Calculated properties

With G0W0@ωB97X-D3(BJ)//ωB97X-D3(BJ), we obtain for gaseous Ru(PMe3) (name: (trimethylphosphine)ruthenium) (remark: not checked against measurements) an electron binding energy of occupied level 7, numbered downward from the highest with degenerate levels taken together of 10.3 eV, an electron binding energy of occupied level 8, numbered downward from the highest with degenerate levels taken together of 11.7 eV, an electron binding energy of occupied level 9, numbered downward from the highest with degenerate levels taken together of 13.5 eV, an electron binding energy of occupied level 10, numbered downward from the highest with degenerate levels taken together of 13.9 eV, an electron binding energy of occupied level 11, numbered downward from the highest with degenerate levels taken together of 14.7 eV and an electron binding energy of occupied level 12, numbered downward from the highest with degenerate levels taken together of 15.1 eV.
Calculations on gaseous SbOF2 (name: difluorooxoantimony) with G0W0@ωB97X-D3(BJ)//ωB97X-D3(BJ) (remark: not checked against measurements) yield an electron binding energy of occupied level 7, numbered downward from the highest with degenerate levels taken together of 14.8 eV, an electron binding energy of occupied level 8, numbered downward from the highest with degenerate levels taken together of 15.2 eV, an electron binding energy of occupied level 9, numbered downward from the highest with degenerate levels taken together of 15.9 eV, an electron binding energy of occupied level 10, numbered downward from the highest with degenerate levels taken together of 16.2 eV, an electron binding energy of occupied level 11, numbered downward from the highest with degenerate levels taken together of 16.5 eV and an electron binding energy of occupied level 12, numbered downward from the highest with degenerate levels taken together of 19.5 eV.